Simulation summary

CuIrMo₆ (Pm-3, cubic), platinum-for-copper substitution, 1 in every 4 substituted by r2SCAN+SOC -> substitution energy -1.00 eV